Calculated properties

Calculations on AuCu2AsS4 (No. 111) with PBE yield a lattice parameter a of 5.502 Å and a length of lattice vector c of 5.334 Å.
Calculations on a neutral O vacancy (site 3 of 3) in MnV2O6 (C2/m) (27-atom cell) with PBEsol yield a mean outward displacement of first-shell atoms from the defect site of -0.024 Å and a max. displacement of host atoms of 0.199 Å.